Calculated properties

With r²SCAN, we obtain for KYTe2 (R-3m) a formation energy of -1.67 eV/atom.